First-principles data

Compound  Case  Functional  Remark  Result
an In vacancy near the interface of HfO2 on In-terminated InAs(001)  0.2 Å into the InAs from interface 2, the lower cation-terminated (001) face of InAs against HfO2, at a site bonded to 2 As + 3 O  HSE06  one site in one model; one charge is only metastable; includes a wider rearrangement of the stack; the carrier is trapped on other atoms nearby; the defect moves or rebonds away from this site; not converged with the cell's size; this method missed its lab check  transition level above valence band of InAs (+1/0) 1.39 eV; transition level below conduction band of InAs (+1/0) -1.14 eV; transition level above valence band of amorphous HfO2 (+1/0) 3.54 eV; transition level below conduction band of amorphous HfO2 (+1/0) 2.01 eV; transition level above valence band of InAs (0/-1) -0.19 eV; transition level below conduction band of InAs (0/-1) 0.43 eV
an As vacancy near the interface of Al2O3 on In-terminated InAs(001)  2.0 Å into the InAs from interface 1, the upper cation-terminated (001) face of InAs against Al2O3  r2SCAN  one site in one model; one charge is only metastable; includes a wider rearrangement of the stack; the same calculation in HSE06 missed its lab check  transition level above valence band of InAs (-2/-3) 0.90 eV